crystal  symmetry  case  method  remark  f_res,min from the phonon scattering phase shifts, sharp or broad resonance [THz]
4H-SiC  P63mc  interstitial Pt, 4H polytype, neutral  r2SCAN + T-matrix  not checked against measurements  2.8